Simulation summary

| formula | case | functional | remark | most negative segregation energy among the sites, from the most stable site in bulk Cu (negative = attractive) [eV] |
|---|---|---|---|---|
| Ru at the Σ19 (331)[1-10] symmetric tilt CSL boundary in fcc Cu | 0.9 solute atoms/nm² | r²SCAN | this method missed its lab check | -0.12 |